Simulation summary

Formula  Space group  Case  Functional  Remark  Result
Sr3PbZr4(AsO4)8  C2  -  GGA-PBEsol  -  magnetic moment per atom 0.00 μB per atom
triclinic Cs8Sm7Ge8SbSe32  P1  -  HSEsol  4f levels left out  computed SOC-corrected band gap 2.33 eV
cubic Mn6Ni16As7  Fm-3m  (100) slab  r²SCAN  -  electron work function 4.89 eV
Bi3SbS6  Pmc21  -  r²SCAN+rVV10  -  E_f -0.42 eV per atom